{"compound": "triclinic AgH3C5O3S", "space_group": "P-1", "method": "r²SCAN", "remark": "without LO-TO splitting", "top optical phonon [cm⁻¹]": 3240}
{"compound": "cubic AuBaPSr", "space_group": "F-43m", "method": "r2SCAN+rVV10", "remark": "without LO-TO splitting", "top optical phonon [cm⁻¹]": 154}
{"compound": "monoclinic K2MoO9P2", "space_group": "C2/c", "method": "r²SCAN", "remark": "without LO-TO splitting", "top optical phonon [cm⁻¹]": 1222}
{"compound": "Mg5SeS4", "space_group": "I4/mmm", "method": "r²SCAN", "remark": "without LO-TO splitting", "top optical phonon [cm⁻¹]": 358}
{"compound": "monoclinic CeK2Na2O4", "space_group": "C2/m", "method": "r²SCAN", "remark": "without LO-TO splitting", "top optical phonon [cm⁻¹]": 516}
{"compound": "monoclinic Ag2B2O6Zr", "space_group": "C2/m", "method": "r²SCAN", "remark": "has imaginary modes; without LO-TO splitting", "top optical phonon [cm⁻¹]": 1274}
{"compound": "orthorhombic La3NbO7", "space_group": "C222_1", "method": "r²SCAN", "remark": "has imaginary modes; without LO-TO splitting", "top optical phonon [cm⁻¹]": 784}
{"compound": "monoclinic Cu2Nd4O7", "space_group": "C2/m", "method": "r²SCAN", "remark": "without LO-TO splitting", "top optical phonon [cm⁻¹]": 629}
{"compound": "rhombohedral AsFeMg2O6", "space_group": "R3", "method": "r2SCAN+U", "remark": "without LO-TO splitting", "top optical phonon [cm⁻¹]": 730}
{"compound": "KMnSb", "space_group": "P4/nmm", "method": "r2SCAN+rVV10", "remark": "without LO-TO splitting", "top optical phonon [cm⁻¹]": 201}
{"compound": "triclinic KLi4NbO5", "space_group": "P-1", "method": "r²SCAN", "remark": "without LO-TO splitting", "top optical phonon [cm⁻¹]": 818}
{"compound": "monoclinic CCl2Eu2N2", "space_group": "C2/m", "method": "r²SCAN", "remark": "without LO-TO splitting", "top optical phonon [cm⁻¹]": 2024}
{"compound": "monoclinic AgS2", "space_group": "C2/m", "method": "r2SCAN+rVV10", "remark": "without LO-TO splitting", "top optical phonon [cm⁻¹]": 545}
{"compound": "monoclinic Al2MgO6Te", "space_group": "C2/c", "method": "r²SCAN", "remark": "without LO-TO splitting", "top optical phonon [cm⁻¹]": 884}
{"compound": "cubic H6RuYb2", "space_group": "Fm-3m", "method": "r²SCAN", "remark": "without LO-TO splitting", "top optical phonon [cm⁻¹]": 1777}
{"compound": "orthorhombic O3PbZr", "space_group": "Pnma", "method": "r²SCAN", "remark": "has imaginary modes; without LO-TO splitting", "top optical phonon [cm⁻¹]": 771}
{"compound": "orthorhombic Ag2GeSSe2", "space_group": "Cmc2_1", "method": "r2SCAN+rVV10", "remark": "without LO-TO splitting", "top optical phonon [cm⁻¹]": 340}
{"compound": "Ti2GeSi3", "space_group": "Pmmn", "method": "r²SCAN", "remark": "without LO-TO splitting", "top optical phonon [cm⁻¹]": 408}
{"compound": "LiSiBO4", "space_group": "I-4", "method": "r²SCAN", "remark": "without LO-TO splitting", "top optical phonon [cm⁻¹]": 1003}
{"compound": "half-Heusler NbRuSb", "space_group": "F-43m", "method": "r²SCAN", "remark": "without LO-TO splitting", "top optical phonon [cm⁻¹]": 229}
{"compound": "monoclinic MoO33Ta12", "space_group": "C2", "method": "r²SCAN", "remark": "without LO-TO splitting", "top optical phonon [cm⁻¹]": 1039}
{"compound": "orthorhombic PRhTa", "space_group": "Pnma", "method": "r²SCAN", "remark": "has imaginary modes; without LO-TO splitting", "top optical phonon [cm⁻¹]": 403}
{"compound": "orthorhombic Li2NiO2", "method": "r2SCAN+U", "remark": "without LO-TO splitting", "top optical phonon [cm⁻¹]": 636}
{"compound": "hexagonal InTe", "space_group": "P-6m2", "method": "r2SCAN+rVV10", "remark": "without LO-TO splitting", "top optical phonon [cm⁻¹]": 206}
{"compound": "monoclinic MnNaO6Si2", "space_group": "C2/c", "method": "r2SCAN+U", "remark": "without LO-TO splitting", "top optical phonon [cm⁻¹]": 1030}
{"compound": "cubic C6Cs2FeMgN6", "space_group": "Fm-3m", "method": "r²SCAN", "remark": "without LO-TO splitting", "top optical phonon [cm⁻¹]": 2199}
{"compound": "monoclinic MoO5Pb2", "space_group": "C2/m", "method": "r²SCAN", "remark": "without LO-TO splitting", "top optical phonon [cm⁻¹]": 912}
{"compound": "triclinic AgCaF5", "space_group": "P-1", "method": "r²SCAN", "remark": "has imaginary modes; without LO-TO splitting", "top optical phonon [cm⁻¹]": 598}
{"compound": "triclinic ClMoO4Yb", "space_group": "P-1", "method": "r²SCAN", "remark": "without LO-TO splitting", "top optical phonon [cm⁻¹]": 963}
{"compound": "Li2CdI4", "space_group": "I-4", "method": "r2SCAN+rVV10", "remark": "without LO-TO splitting", "top optical phonon [cm⁻¹]": 312}
{"compound": "tetragonal AlInS4Zn", "space_group": "I-4", "method": "r²SCAN", "remark": "without LO-TO splitting", "top optical phonon [cm⁻¹]": 446}
{"compound": "CaIrF6", "space_group": "R-3", "method": "r²SCAN", "remark": "without LO-TO splitting", "top optical phonon [cm⁻¹]": 634}